DFT results

formula & case & method & remark & result \\
\hline
Si3H8(a) → SiH3SiH2(a) + SiH3(a) on Si-terminated NbSi2(10-12) with 3.9 adsorbed N(CH3)2 per nm² & 1.53 nm² surface supercell & r2SCAN+rVV10//rev-vdW-DF2 & the same calculation in rev-vdW-DF2 missed its lab check on clean surfaces' barriers; the surface itself rearranges; the layer rearranges into a higher form than its reference, and a lower one may exist; any barrier to entering the layer is left out; only an estimate, as no saddle converged & apparent activation energy relative to the gas-phase reactant 0.06 eV \\
reaction Ru(cymene)(chd)* → Ru(cyclo[C(CH(CH3)2)CHCHC(CH2)CHCH])(chd)* + H* on Ru(0001) precovered with 7.5 O per nm² & 1.59 nm² cell, chd: 1,3-cyclohexadiene, cymene: p-cymene & optB88-vdW//rev-vdW-DF2 & the same calculation in rev-vdW-DF2 missed its lab check on clean surfaces' barriers; any barrier to entering the layer is left out & apparent activation energy relative to the gas-phase reactant -0.76 eV \\
loss of one H atom from adsorbed CH3CH2OH to the Ir(111) surface, leaving CH2CH2OH* and H*, at a PF3 precoverage of 2.9 per nm² & 1.03 nm² surface supercell & r2SCAN+rVV10//rev-vdW-DF2 & the same calculation in rev-vdW-DF2 missed its lab check on clean surfaces' barriers; any barrier to entering the layer is left out & apparent activation energy relative to the gas-phase reactant -0.44 eV \\
loss of one Cl atom from adsorbed RhCl(CO)2 to the Rh(211) surface, leaving Rh(CO)2* and Cl*, at a CH3 precoverage of 7.5 per nm² & 1.07 nm² surface supercell & optB88-vdW//rev-vdW-DF2 & the same calculation in rev-vdW-DF2 missed its lab check on clean surfaces' barriers; the barrier may be too high, as the path starts above the reactants' lowest state; the saddle has no imaginary mode on a rigid slab & apparent activation energy relative to the gas-phase reactant -1.53 eV \\
reaction MoCp(CO)2(NO)* → Mo(cyclo[CCHCHCHCH])(CO)2(NO)* + H* on Mo(321) precovered with 10.8 H per nm² & 1.67 nm² surface supercell & r2SCAN+rVV10//rev-vdW-DF2 & the same calculation in rev-vdW-DF2 missed its lab check on clean surfaces' barriers & apparent activation energy relative to the gas-phase reactant -3.80 eV; ΔE_TS relative to the clean surface (gas-phase reference for both) 1.95 eV \\
reaction Ru(C6H6)(chd)* → Ru(cyclo[CH2CHCHCHCHCH])(C6H6)* + H* on Al-terminated RuAl(100) precovered with 14.9 Al per nm² & 1.61 nm² cell, chd: 1,3-cyclohexadiene & RPBE//rev-vdW-DF2 & the barrier may be too high, as the path starts above the reactants' lowest state; the layer is metastable; the barrier may be too low, as DFT didn't follow the whole path & apparent activation energy relative to the gas-phase reactant 1.14 eV; ΔE_TS relative to the clean surface (gas-phase reference for both) -0.20 eV \\
reaction Co(acac)3* → Co(CH3C(O)CHC(CH2)O)(acac)2* + H* on Si-terminated CoSi2(111) precovered with 6.1 Co per nm² & 1.49 nm² cell, acac: acetylacetonate & r2SCAN+rVV10//rev-vdW-DF2 & the same calculation in rev-vdW-DF2 missed its lab check on clean surfaces' barriers; the barrier may be too high, as the path starts above the reactants' lowest state; may include the slab's own magnetism & apparent activation energy relative to the gas-phase reactant -1.99 eV; ΔE_TS relative to the clean surface (gas-phase reference for both) -1.58 eV \\
reaction Co(acac)2* → Co(CH3C(O)CHC(CH2)O)(acac)* + H* on Co/Si-terminated CoSi(100) precovered with 6.4 Cl per nm² & 1.56 nm² cell, acac: acetylacetonate & RPBE//rev-vdW-DF2 & any barrier to entering the layer is left out & apparent activation energy relative to the gas-phase reactant 2.84 eV \\